magnesium gallium niobium nitride Mg₂GaNbN₄ in #31 by DFT (r2SCAN) => elastic tensor component C11 265 GPa, elastic tensor component C12 111 GPa, elastic tensor component C13 103 GPa, elastic tensor component C22 248 GPa, elastic tensor component C23 104 GPa, elastic tensor component C33 190 GPa
AlHgSeBr in #156 by r2SCAN+rVV10 shifted to the HSE06 gap => calculated E_onset − Eg 0.50 eV, direct absorption onset at α = 10 μm⁻¹ 2.85 eV, direct absorption coefficient at 589 nm 0.00 per μm, ideal solar cell efficiency for a 0.5 μm thick absorber with direct absorption only 6.2 %
Rb2BO3 in P63/mmc by DFT (r2SCAN) => formation energy per atom -2.0 eV atom⁻¹
intermetallic Cu₃Au₂Al₂ in #12 by DFT (r2SCAN) => elastic tensor component C44 71.1 GPa, elastic tensor component C55 49.9 GPa, elastic tensor component C66 78.9 GPa, elastic tensor component C15 3.0 GPa, elastic tensor component C25 -2.0 GPa, elastic tensor component C35 -4.9 GPa